Simulation summary

Q: What does SevenNet-0 (machine-learned potential) give for Ti5VPb2O (Cm)?
A: The volume is 16.6 Å³/atom.

Q: What does HSE06 give for CsRb3Pd2Se4 (#8)?
A: The volume is 30.6 Å³/atom.

Task: estimate the SevenNet-l3i5 (machine-learned potential) result for Ir2Pd2CoNi3Si4 (#42).
Answer: volume 12.7 Å³/atom

Task: estimate the MACE-MPA-0 (machine-learned potential) result for Cu6Ag4ZnCd (#38).
Answer: volume 15.0 Å³/atom

Q: What does rVV10 give for Hf2VSe3Te3 (#8)?
A: The volume is 27.2 Å³/atom.

Task: estimate the N12 result for Sr2Ca6SiGe3 (#6).
Answer: volume 27.9 Å³/atom

Q: What does PET-OMAD-S (machine-learned potential) give for Mg2La4IrRh5Ga8 (#42) (remark: doubtful: it relaxed to a cell whose proportions differ from the given one's by over 8%)?
A: The volume is 19.0 Å³/atom.

Task: estimate the N12 result for Ti6NbMoCo4 (I4/mmm).
Answer: volume 13.8 Å³/atom

Task: estimate the PET-MAD-S 1.6 (machine-learned potential) result for Nb2Sn3 (#64).
Answer: volume 21.3 Å³/atom

Task: estimate the PET-OMAD-S (machine-learned potential) result for Ir2GeB2 (I4/mmm).
Answer: volume 11.5 Å³/atom

Task: estimate the r²SCAN+D3(BJ) result for Sr4PdAu3Zn4 (#6).
Answer: volume 22.7 Å³/atom

Task: estimate the r²SCAN result for Ga5AlPNAs4 (#8).
Answer: volume 20.1 Å³/atom

Task: estimate the PET-OMAD-S (machine-learned potential) result for BaRuZnP (#129).
Answer: volume 23.1 Å³/atom

Task: estimate the MACE-MPA-0+D3(BJ) (machine-learned potential) result for Ga2GeS (I-42d).
Answer: volume 22.0 Å³/atom

Q: What does SevenNet-l3i5 (machine-learned potential) give for CoCu2Al8 (#12)?
A: The volume is 15.2 Å³/atom.

Task: estimate the r²SCAN result for Co2NiPt3Si6 (#6).
Answer: volume 12.9 Å³/atom